Calculated properties

According to DFT (PBE), aluminum antimonate (P2₁/c) has a heat of formation of -2.02 eV/atom.